Calculated properties

a-InGaZnO (In:Ga:Zn = 2:3:1), O atom (bonded to 2 In and 1 Ga; 2.66 Å from the defect) at interstitial H (charge -1; as a hydroxyl; nearest metals Zn at 2.4 Å, Ga at 2.6 Å, In at 2.7 Å, In at 2.8 Å and Ga at 3.0 Å); DFT-r2SCAN (remark: such values missed their lab check; a learned potential made the glass; it may ionize in a larger cell; metals trap two of the electrons, and in HSE06 such forms are almost never as stable as charge +1); quadrupole coupling C_Q of ¹⁷O: 5.20 MHz; field-gradient asymmetry η: 0.55
tetragonal IrO2 (iridium oxide) (#136), lanthanum diffusion by exchange with a vacancy, substitutional on the Ir site, paired with V_Ir; optB86b-vdW on r²SCAN geometries (remark: the same calculation in r2SCAN missed its lab check; a structure wasn't relaxed in its final electronic state); activation energy of diffusion at a fixed vacancy concentration: 3.33 eV
wurtzite AlN (P63mc), Li on Al's site next to S on N's site, charge 0, spin 1/2, about Cs symmetry, nucleus: Al with 4 N at 1.89 to 1.90 Å, 2.82 Å from the atom with the most spin; r²SCAN on HSE06 geometries; quadrupole coupling eQVzz/h of ²⁷Al: 1.64 MHz; net spin on the atom (in its Voronoi cell): -0.004 electrons
In2O3 (cubic, Ia-3) with 6.25% P occupancy of the In sublattice (1.9×10²¹ cm⁻³), neutral dopants periodically arranged on sites of symmetry 2 with 6-fold oxygen coordination, undoped lattice constants from r2SCAN, SOC omitted; TASK on r²SCAN geometries (remark: not checked against measurements; the host is distorted throughout the cell); Fermi level above the conduction band edge (undoped host with as many electrons in jellium): 2.258 eV
the reaction SiF2I* → SiFI* + F* on Si-terminated HfSi(210) (axes b < c < a); rev-vdW-DF2; F-Si distance in the transition state (breaking bond): 2.52 Å; magnitude of the transition state's imaginary frequency (rigid slab): 118 cm-1; net Bader charge on the adsorbate in the transition state: -0.95 e; zero-point correction to the forward barrier: -0.02 eV
amorphous In-Zn oxide (In:Zn = 2:1), O atom (bonded to 3 In and 1 Zn; 2.72 Å from the defect) at interstitial H (charge -1; as a hydroxyl; nearest metals Zn at 2.2 Å, In at 2.3 Å, In at 2.4 Å, In at 2.6 Å and Zn at 2.7 Å); DFT-r2SCAN (remark: not checked against measurements; a learned potential made the glass; it may ionize in a larger cell; metals trap two of the electrons, and in HSE06 such forms are almost never as stable as charge +1; includes a lasting rearrangement of the glass; without the cell's charged background, about 0.2 eV higher per unit of positive charge; with the core hole its sign may differ); initial-state O 1s binding-energy shift (relative to its element's mean in the defect-free film): -0.28 eV; initial-state O 1s binding-energy shift (relative to the same atom without the defect): -0.03 eV
perovskite SrZrO3 with 1 Y for Zr and 1 interstitial H in 8 formula units, lowest arrangement found, stress-free, space group P1; r²SCAN+rVV10 (remark: not checked against measurements); mean bond length of Sr: 2.654 Å; shortest bond of Sr: 2.422 Å; effective coordination number of Sr: 7.4; largest displacement of Sr from its ideal site: 0.43 Å; mean bond length of Zr: 2.102 Å; shortest bond of Zr: 1.983 Å
Sn in place of one Zr atom 4.3 Å below the Si-terminated ZrSi2(021) surface, axes c < a < b; RPBE on rescaled rev-vdW-DF2 geometries (remark: the same calculation in rev-vdW-DF2 missed its lab check on pure metals); substitution energy (Sn taken from solid α-Sn, Zr returned to solid Zr): 5.11 eV
*N2H4 → *NH2NH + *H on Ru(10-15) predosed with oxygen to 8.9 atoms nm⁻², surface cell area 1.35 nm²; RPBE//rev-vdW-DF2 (remark: the layer rearranges into a higher form than its reference, and a lower one may exist; the search may have missed a lower arrangement of the layer); activation barrier from the adsorbed reactant: 1.45 eV; reverse activation barrier from the separately adsorbed products: 0.80 eV; energy of the transition state less that on the clean surface, both relative to the gas: 0.70 eV
initially bare InP(110), after adsorbing 24.5 O per nm², removal of one surface atom as InO(g), 1.47 nm² cell; r²SCAN+rVV10 (remark: not checked against measurements; a rebuilt layer, which a real surface needn't reach; an upper bound); removal energy (at the easiest site found, with any ligands taken from the surface): 6.08 eV
c-In2O3, barium-on-indium substitution, 1 × 10²⁰ cm⁻³ defects in the -1 charge state on S6 indium sites, excluding phonon scattering by free carriers; HSE06 (partly with r²SCAN force constants) + T-matrix and Boltzmann transport (remark: the same calculation in r2SCAN missed its lab check on dopants that give free carriers; the defect's scattering is probably a little low; rough, as an atom is too loosely held to be harmonic); mean phonon-defect scattering rate from the force-constant change alone (0.5 THz): 0.036 ns⁻¹; mean phonon-defect scattering rate from the force-constant change alone (1 THz): 77 ns⁻¹; mean phonon-defect scattering rate from the force-constant change alone (1.5 THz): 5.9 ns⁻¹; mean phonon-defect scattering rate from the force-constant change alone (2 THz): 15 ns⁻¹; mean phonon-defect scattering rate from the force-constant change alone (3 THz): 64 ns⁻¹; mean phonon-defect scattering rate from the force-constant change alone (4 THz): 59 ns⁻¹
the aqueous cleavage of the Si-Si bond of SiF3-SiH2SiH3 (a cluster model of silicon) by HF, 3 further explicit waters, etchant at 1 mol/L, associative path; ωB97M-V/C-PCM//B3LYP-D4 (remark: this method missed its lab check; B3LYP-D4 and ωB97M-V disagree, so the saddle may be misplaced); Gibbs energy barrier at 25 °C (largest rise from the reactants or any minimum reached first): 104.2 kJ/mol; log10 of the Eyring rate per bond in s⁻¹ (25 °C, 1 mol/L of etchant): -5.5